## GeSi7C4 (P3m1)
DFT (PBE) results
density of states N(E) averaged over approximately EF ± 0.4 eV: 0.192 states/eV per atom

## GaSe (11-20) (P63/mmc, no. 194), 3.8 Å thick film
DFT (PBE) results
density of states N(E) averaged over approximately EF ± 0.4 eV: 0.421 states/eV per atom